DFT results

formula & space group & case & theory & volume [Å³/atom] \\
\hline
tetragonal NaMgSbO$_{4}$ & I-4 & pressurized to 20 GPa & SCAN+rVV10 & 11.0 \\
monoclinic Ca$_{2}$MgN$_{2}$ & C2/m & - & MACE-MPA-0 (machine-learned potential) & 17.4 \\